Crystal  Case  Theory  Remark  Atomic s spin population ρ$_s$ in the PAW sphere [electrons]  p contribution to the atom's net spin in its projector augmented-wave (PAW) sphere [electrons]  d component of the site-projected spin magnetisation (PAW sphere) [electrons]
amorphous InGaZnO4 (cooled at 3 K/ps)  In atom (neighbours O at 2.07, 2.19, 2.22, 2.29 and 2.38 Å; nearest metal Ga at 2.84 Å; 1.95 Å from the defect) with the most spin in its sphere at an O vacancy (charge +1; the missing O was bonded to 1 In, 1 Ga and 1 Zn; nearest metals Ga at 1.6 Å, Zn at 1.8 Å, In at 2.0 Å, Zn at 3.4 Å and In at 3.4 Å)  LAK on r2SCAN geometries  a learned potential made the glass; this form is never the stable one in HSE06  0.082  0.058  0.007